Calculated properties

Pb4Se2TeS (Cm); optB86b-vdW (remark: doubtful); harmonic mean of the directional hole effective masses: 0.144 m_e